Mg2Co3Ni3C2 [Pmmm]
functional: LDA
volume per atom: 10.3 Å³/atom

1T-manganese dioxide [No. 164]
functional: PBE+D3(BJ)
net magnetic moment μ: 1.00 μB/atom

V2MoReSeS7, ultrathin sheet
functional: r²SCAN
net magnetic moment μ: 0.08 μB/atom

PtPb2 [P-3m1]
functional: PBE+D3(BJ)
elastic-constant Debye temperature TD: 116.4 K

Co2ZrSi2 [No. 139], +1.5% biaxial strain in the (001) plane
functional: r²SCAN
remark: doubtful: it includes the strain energy of another functional's geometry
strain energy per atom: 3.301 meV/atom

SnSi5C6 [No. 156]
functional: GFN1-xTB (tight binding)
incompressibility: 201 GPa

rocksalt iron mononitride
functional: PBEsol
remark: not the ground state
electronic DOS in a window of about ±0.2 eV centered on the Fermi energy: 1.264 states/eV per atom
avg. Fermi velocity vF: 2.948 10⁵ m/s
degree of spin polarisation around EF: -48.80 %

SiC3 [No. 25], at 8 GPa
functional: PBE+D3
electronic DOS in a window of about ±0.2 eV centered on the Fermi energy: 0.071 states/eV per atom